GaN, Mn_Ga–H_i pair, charge 0, spin 5/2, about C3v symmetry, nucleus: Ga with 4 N at 1.94 to 1.99 Å, 4.46 Å from the atom with the most spin
functional: DFT-HSE06
remark: the isotropic part lacks core polarization
⁶⁹Ga A-tensor eigenvalue of least magnitude: 15.3 MHz
gallium-69 hyperfine parameter along the principal axis of second-strongest coupling: 15.3 MHz
principal value of A(⁶⁹Ga) with the greatest magnitude: 18.9 MHz